Simulation summary

r²SCAN gives Mg$_{4}$NiAg$_{3}$ [P4/mmm, no. 123] a Mg–Ni nearest-neighbor distance of 2.67 angstrom and a Mg–Ag nearest-neighbor distance of 2.84 angstrom.
r²SCAN predicts that Rh$_{3}$Ga$_{5}$ [P-1, no. 2] has a mean Bader effective charge Q$_{B}$ of Rh of -0.80 e and a mean Bader effective charge Q$_{B}$ of Ga of 0.48 e.
r²SCAN gives ScMg$_{2}$Ge [P4/mmm, no. 123] a Re ε$_{r}$ at 633 nm wavelength of 6.3 and an ε$_{2}$ at 633 nm of 17.
r²SCAN predicts that La$_{2}$CoCuAg [P2$_{1}$/m, no. 11] has an average Bader volume of La of 26.6 Å³, an average Bader volume of Co of 19.4 Å³, an average Bader volume of Cu of 18.5 Å³ and an average Bader volume of Ag of 27.3 Å³.
r²SCAN gives KCo$_{2}$S$_{2}$ [I4/mmm, no. 139] an interband contribution to ε$_{2}$ at 3 eV of 2.2 and an interband contribution to ε$_{2}$ at 5 eV of 6.1.
r²SCAN gives ZrCu$_{2}$Zn$_{10}$ [Fmmm, no. 69] a ħω_p (intraband, unscreened) of 5.16 eV, a lowest of the three principal unscreened plasma energies of 4.55 eV, a lowest plasmon energy ħω_pl of 13.10 eV, a −Re(ε)/Im(ε) at a wavelength of 633 nm of 0.20, an opaque-surface solar absorptance α$_{sol}$ of 36 % and a T$_{lum}$ (film thickness 10 nm) of 25 %.
HSE predicts that Tl$_{3}$Pb$_{2}$CrSe$_{6}$ [C2/m, no. 12] has a calculated band-gap energy of 0.00 eV.
r²SCAN+rVV10 predicts that YH2Br [P-3m1] has a zz component of the Y electric-field-gradient tensor in its principal axis system of 2.99 ×10²¹ V/m², an EFG asymmetry parameter η at the Y site of 0.00, a zz component of the Br electric-field-gradient tensor in its principal axis system of 4.25 ×10²¹ V/m², an EFG asymmetry parameter η at the Br site of 0.00, a magnitude of the Br quadrupole coupling constant of 31.7 MHz and a highest nuclear quadrupole resonance frequency of bromine of 15.9 MHz.
r²SCAN gives EuPdTeO6 [P312] a zz component of the Te electric-field-gradient tensor in its principal axis system of 3.59 ×10²¹ V/m², an EFG asymmetry parameter η at the Te site of 0.31, a zz component of the O electric-field-gradient tensor in its principal axis system of -12.2 ×10²¹ V/m², an EFG asymmetry parameter η at the O site of 0.61, a magnitude of the O quadrupole coupling constant of 7.52 MHz and a highest nuclear quadrupole resonance frequency of oxygen of 2.12 MHz.
r²SCAN+U+rVV10 gives Ce$_{2}$NiF$_{10}$·8H$_{2}$O [P2$_{1}$/c, no. 14] a magnetic moment per atom of 0.05 μB/atom.
r²SCAN predicts that Mg$_{8}$NiAu$_{2}$ [C2/m, no. 12] has an interband contribution to ε$_{2}$ at 3 eV of 7.6 and an interband contribution to ε$_{2}$ at 5 eV of 2.4.
r²SCAN gives Au$_{4}$BiSb [F-43m, no. 216] a L* of 78, a CIELAB red-green coordinate a* of -2, a b* value of -5 and a C* of 5.
r²SCAN+U predicts that Mn3O5F [P2/m] has a Mn–O nearest-neighbor distance of 1.86 angstrom and a Mn–F nearest-neighbor distance of 2.04 angstrom.
r²SCAN+rVV10 shifted to the HSE06 gap predicts that Ba$_{5}$SiBi$_{2}$ [Pnma, no. 62] has a long-wavelength limit of the optical refractive index n$_{∞}$ of 3.59, an ion-clamped dielectric constant of 12.9, a n(589 nm) of 3.33, an optical birefringence (λ → ∞) of 0.180, a double refraction for 589 nm light of 0.630 and an optical absorption edge at 1 μm⁻¹ (direct transitions only) of 0.93 eV.
r²SCAN predicts that La$_{3}$ThN$_{4}$ [Cmmm, no. 65] has a mean Bader effective charge Q$_{B}$ of La of 1.72 e, a mean Bader effective charge Q$_{B}$ of Th of 2.24 e and a mean Bader effective charge Q$_{B}$ of N of -1.85 e.
HSE predicts that Y3Ag3TiSe8 [R-3m] has a calculated band-gap energy of 1.38 eV.
r²SCAN predicts that Sc3Au4 [I4/mmm] has a N(E$_{F}$) including spin-orbit coupling of 0.45 per eV per atom.
r²SCAN predicts that Ba$_{3}$Au$_{2}$Al$_{2}$ [Immm, no. 71] has a bulk modulus B$_{0}$ of 36 GPa.
r²SCAN predicts that SrAuSn$_{3}$ [Cmmm, no. 65] has a ħω_p (intraband, unscreened) of 4.23 eV, a lowest of the three principal unscreened plasma energies of 2.45 eV, a lowest plasmon energy ħω_pl of 11.96 eV, a −Re(ε)/Im(ε) at a wavelength of 633 nm of 0.18, an opaque-surface solar absorptance α$_{sol}$ of 37 % and a T$_{lum}$ (film thickness 10 nm) of 25 %.
r²SCAN predicts that SrLaAuSi$_{3}$ [Fmmm, no. 69] has a Re ε$_{r}$ at 633 nm wavelength of 11 and an ε$_{2}$ at 633 nm of 16.
r²SCAN predicts that CaCoPN [P4/nmm, no. 129] has a density of states at the Fermi energy of 0.24 per eV per atom.
r²SCAN+rVV10 shifted to the HSE06 gap gives C$_{2}$H$_{5}$Cl$_{3}$O [Pca2$_{1}$, no. 29] an optical absorption edge at 1 μm⁻¹ (direct transitions only) of 6.26 eV, a calculated onset energy in excess of the band gap E$_{g}$ of 0.05 eV, an optical absorption edge at 10 μm⁻¹ (direct transitions only) of 7.12 eV, a direct absorption coefficient at 589 nm of 0.00 per μm and a limiting efficiency of a 0.5-micrometre-thick solar cell based on the direct absorption spectrum of 0.0 %.
r²SCAN predicts that NbMnCoAl [F-43m] has a r2SCAN band gap without spin-orbit coupling of 0.43 eV.
r²SCAN+U gives SrTi11O20 [P-1] an elastic stiffness C45 of -0.8 GPa, an elastic stiffness C46 of 3.1 GPa and an elastic stiffness C56 of 3.9 GPa.